TaIr3 (P63/mmc)
functional: LDA
remark: doubtful: it includes the strain energy of another functional's geometry
formation energy per atom: -0.65 eV atom⁻¹

tetragonal MgCdCo₂Ni₂In₂ (P4̄m2), superlattice period 1 + 1
functional: r²SCAN
remark: doubtful
formation energy per atom: 0.01 eV atom⁻¹